rhombohedral Hf2W3Pt (#166) by DFT-PBEsol -> elastic stiffness constant C33 412.6 GPa, elastic stiffness constant C44 77.50 GPa, ν_VRH 0.327, polycrystalline longitudinal sound velocity 4.542 km/s, vt (polycrystal) 2.303 km/s, Debye temperature from elastic wave velocities 295.7 K